With PBEsol0, we obtain for Cd$_2$SeTe [P3m1] a calculated E$_g$^dir of 1.733 eV.
With DFT-LDA, we obtain for CuPt-ordered GaInP$_2$ [R3m] a calculated band gap E$_g$ of 0.60 eV. Experiment gives it a band gap of 1.8 eV (CuPt-ordered, 298 K, spontaneously ordered sample, approximate value).